silicon (Si), defect pair of Ag on a lattice site and a H interstitial defect, net magnetization 1 μB (q = +1), 2 μB (q = 0) by HISS (remark: the spin is unsure; such barriers missed their lab check, and real ones can be far lower) => Marcus electron-capture barrier, q = +1 2.12 eV, nonradiative hole capture barrier in the Marcus approximation, charge state 0 before capture 0.05 eV
α-quartz SiO2 [P3221], vacancy of Si, net spin 1 μB at charge -3 and 0 μB at charge -4, in a metastable form at charge -3 by HISS (remark: an unsure charge correction; from an extrapolated curve; such barriers missed their lab check, and real ones can be far lower) => Marcus electron-capture barrier, q = -3 0.52 eV
m-hafnium oxide, Li interstitial defect, net magnetization 1 μB (q = 0), 0 μB (q = -1) by r2SCAN (remark: one charge is never the lowest (negative U); one charge would lose its carrier to a band; from an extrapolated curve; such barriers missed their lab check, and real ones can be far lower) => Marcus electron-capture barrier, q = 0 0.16 eV
4H-SiC [P63mc], interstitial Si, net spin 0 μB at charge +4 and 1 μB at charge +3, in a metastable form at charge +3 by HISS (remark: one charge is never the lowest (negative U); an unsure charge correction; such barriers missed their lab check, and real ones can be far lower) => Marcus electron-capture barrier, q = +4 0.96 eV, height of the crossing point above the initial-state minimum in the configuration coordinate diagram, hole capture at q = +3 1.28 eV
indium phosphide (InP), In vacancy, total spin moment of 1 μB in the 0 charge state and 2 μB in the -1 charge state, with a metastable structure in the 0 charge state by r2SCAN (remark: the same atoms are lower as another defect; may be a broken-symmetry spin state; the spin is unsure; from an extrapolated curve; such barriers missed their lab check, and real ones can be far lower) => Marcus electron-capture barrier, q = 0 0.99 eV, height of the crossing point above the initial-state minimum in the configuration coordinate diagram, hole capture at q = -1 0.00 eV, nonradiative hole capture barrier in the Marcus approximation, charge state -1 before capture 0.00 eV
gallium nitride (GaN), Ir-for-Ga substitution, net magnetization 0 μB (q = +2), 1 μB (q = +1) by HSE06 (remark: such barriers missed their lab check, and real ones can be far lower) => Marcus electron-capture barrier, q = +2 0.58 eV, height of the crossing point above the initial-state minimum in the configuration coordinate diagram, hole capture at q = +1 0.25 eV, nonradiative hole capture barrier in the Marcus approximation, charge state +1 before capture 0.21 eV
hexagonal lanthanum oxide, Mn-for-La substitution, net magnetization 2 μB (q = +2), 3 μB (q = +1) by HSE06 (remark: one charge is never the lowest (negative U); the carrier changes its orbital on the way; the host also self-traps holes; such barriers missed their lab check, and real ones can be far lower) => nonradiative hole capture barrier in the Marcus approximation, charge state +1 before capture 0.00 eV
germanium (Ge), Fe on a lattice site, total spin moment of 2 μB in the 0 charge state and 3 μB in the -1 charge state, with a metastable structure in the -1 charge state by DD-r2SCAN (remark: the spin is unsure; may be a broken-symmetry spin state; a lower electronic state was found; depends on the cell's size; such barriers missed their lab check, and real ones can be far lower) => Marcus electron-capture barrier, q = 0 1.51 eV